- Ba3PdO4 (I4/mmm): r²SCAN+rVV10 modulus of rigidity 35 GPa, Young's modulus 93 GPa
- Li3N (P6/mmm, hexagonal): r²SCAN calculated density 1.31 g/cm^3, energy relative to competing phases -256 meV atom⁻¹; vs experimental value: density = 1.28 g/cm³
- CuFSrTe (P4/nmm, tetragonal): HSE calculated band gap 2.54 eV
- Nb2NiSe6 (P-3m1, trigonal): vdW-DF-cx calculated density 6.68 g/cm^3, energy relative to competing phases 15 meV atom⁻¹, density of states at the Fermi level 0.63 per eV per atom